DFT results

Calculations on the (100) Ba2Cu2O3 surface (space group C2/m) (6.5 Å film) with rVV10 (remark: doubtful: it includes the strain energy of another functional's geometry) yield a surface energy of 0.66 J/m².
Calculations on the (010) BaYCuSe3 surface (space group P21/m) (8.2 Å film) with HISS yield an electron affinity χ of 2.66 eV.
Calculations on Hf substituting for Sc (next to 7 Ga) in Sc4PdGa3 (space group Pmm2) (1 in 16) with vdW-DF2 yield an electronic DOS in a window of about ±0.4 eV centered on the Fermi energy of 0.838 states/eV per atom.
With PET-OMAD-S (machine-learned potential), we obtain for a neutral Rh vacancy (V_Rh) in Ba4RhO (space group P2/m) (24-atom cell, from the pure elements) an energy of formation of 0.64 eV.
With DFT (PBEsol), we obtain for a substitutional Fe impurity at the Pt site (Fe_Pt) in Hf6PtSn (space group Pm-3) (1 in 4) (remark: doubtful) a total spin moment ms of the cell of 1.051 μ_B.
Calculations on AuGaTe2 (space group P1) with r2SCAN+D3(BJ)-ATM yield a calculated widest DOS gap near the Fermi level EF of 0.537 eV and a calculated HOMO-LUMO gap of 0.537 eV.
With r2SCAN meta-GGA, we obtain for Sc2IrPt3 (space group R-3m) an electronic DOS in a window of about ±0.4 eV centered on the Fermi energy of 0.845 states/eV per atom, a shear modulus (VRH average) of 84.62 GPa, a VRH-averaged elastic modulus E of 223.3 GPa, a single-crystal elastic constant C11 of 334.6 GPa, a single-crystal elastic constant C12 of 155.5 GPa and a single-crystal elastic constant C13 of 132.5 GPa.
Calculations on Mn2AlZn (space group P4/mmm) with HSE06 hybrid DFT yield a magnetic moment of 1.99 μ_B/atom.
Calculations on neutral Ti on the Al site (Ti_Al) (site 2 of 2) in Al4TiGeO10 (space group Amm2) (48-atom cell, from the pure elements) with SCAN+rVV10 (remark: doubtful: it includes the strain energy of another functional's geometry) yield an energy of formation of 0.89 eV.
Calculations on V substituting for Ti in tetragonal PbTiO3 (space group P4mm) (25% V) with HSE06 hybrid DFT yield an a-axis lattice constant of 3.796 Å, a lattice constant c of 4.750 Å, a mean distance between the dopant and its 5 nearest neighbours of 1.903 Å and a per-atom volume change ΔV/V0 of 0.839 %.
Calculations on SnGe2ZnO4 (space group Pm) with rVV10 yield a V/N of 17.1 Å³/atom.
Calculations on the (010) BaPdO3 surface (space group C2/m) (8.4 Å film) with HSE06 hybrid DFT yield a calculated smallest direct gap of 2.917 eV.
With r2SCAN meta-GGA, we obtain for a substitutional Fe impurity at the Hg site (Fe_Hg) in HgO (space group P3221) (1 in 12) (remark: doubtful: it includes the strain energy of another functional's geometry) a ΔE_sub of -1.42 eV.
With DFT (PBEsol), we obtain for the (110) surface of V4CrCo (space group P4/mmm) (8.2 Å film) a WF of 4.69 eV.
Calculations on a neutral Ti vacancy (V_Ti) (site 2 of 5) in Ti5Mo3N4 (space group Pmm2) (24-atom cell) with GAM yield an electronic DOS in a window of about ±0.4 eV centered on the Fermi energy of 0.642 states/eV per atom.
With HSE06 hybrid DFT, we obtain for the (110) ScNbO4 surface (space group C2/m) (7.4 Å film) a surface energy of 0.67 J/m².
Calculations on a neutral native O interstitial (O_i) in BaRhBiO6 (space group P312) (27-atom cell, from the pure elements) with r2SCAN+D3(BJ) yield an energy of formation of 0.64 eV.
Calculations on a substitutional Sn impurity at the Si site (Sn_Si) in CsCl-type FeSi (1 in 16) with r2SCAN meta-GGA yield an electronic DOS in a window of about ±0.4 eV centered on the Fermi energy of 0.513 states/eV per atom.
With r2SCAN+rVV10, we obtain for Ti3GeN (space group Cmcm) an electronic DOS in a window of about ±0.4 eV centered on the Fermi energy of 0.512 states/eV per atom.
Calculations on the (110) HfNbIn surface (space group I4mm) (22.6 Å film) with OFR2 yield a WF of 4.40 eV.
With SevenNet-0 (machine-learned potential), we obtain for the (100) surface of Sc3Se2S (space group Immm) (7.5 Å film) a surface energy of 0.76 J/m².
With r2SCAN+SOC, we obtain for a substitutional Ba impurity at the La site (Ba_La) in NP-LaPdSn (1 in 8) an electronic DOS in a window of about ±0.4 eV centered on the Fermi energy of 0.657 states/eV per atom.
Calculations on a substitutional Sn impurity at the Ge site (Sn_Ge) in Sr3GeO (space group Pnma) (1 in 8) with r2SCAN meta-GGA yield an a-axis lattice constant of 7.165 Å, a unit cell dimension b of 10.13 Å, a lattice constant c of 7.159 Å, a mean distance between the dopant and its 8 nearest neighbours of 3.471 Å and a per-atom volume change ΔV/V0 of 0.747 %.
Calculations on the (110) Heusler ScCu2Ga surface (space group Fm-3m) (4.3 Å film) with r2SCAN meta-GGA yield a WF of 3.72 eV.
Calculations on La2PdGe2 (space group C2/m) with WC yield an electronic DOS in a window of about ±0.4 eV centered on the Fermi energy of 0.642 states/eV per atom.
Calculations on the (100) LiAg3Cl4 surface (space group I-42m) (11.6 Å film) with HSE06 hybrid DFT yield an ionization potential of 8.22 eV.
With r2SCAN meta-GGA, we obtain for the (001) Mn5Co6Si surface (space group Immm) (17.8 Å film) an electronic DOS in a window of about ±0.2 eV centered on the Fermi energy of 0.621 states/eV per atom, a spin polarisation near the Fermi level of 54.30 % and a highest spin magnetic moment among all atomic sites of 3.705 μ_B.
Calculations on the (10-10) MgZn2-type Mg2Eu surface (5.4 Å film) with HSE06 hybrid DFT (remark: doubtful: it includes the strain energy of another functional's geometry) yield a surface energy of 0.60 J/m².
As measured, CePdSb (phase not stated) has an ordered moment of 0.9 μB (for Ce, low temperature). Calculations on CePdSb (space group P63/mmc) with HSE06 hybrid DFT yield an electronic DOS in a window of about ±0.4 eV centered on the Fermi energy of 0.284 states/eV per atom, a spin polarisation near the Fermi level of 24.50 % and a highest spin magnetic moment among all atomic sites of 1.002 μ_B.
Calculations on a substitutional In impurity at the Ag site (In_Ag) in AgSn5 (space group Fmmm) (1 in 4) with DFT-LDA yield an electronic DOS in a window of about ±0.4 eV centered on the Fermi energy of 0.486 states/eV per atom.
With DFT (PBEsol), we obtain for the (100) CaAg2GeSi surface (space group I4mm) (6.4 Å film) a calculated energy band gap of 0.00 eV.
With PET-OMat-S (machine-learned potential), we obtain for PtNiCu2 (space group I-4m2) a shear modulus (VRH average) of 62.20 GPa, a VRH-averaged elastic modulus E of 167.4 GPa, a single-crystal elastic constant C11 of 230.1 GPa, a single-crystal elastic constant C12 of 153.2 GPa, a single-crystal elastic constant C13 of 158.3 GPa and a single-crystal elastic constant C33 of 228.5 GPa.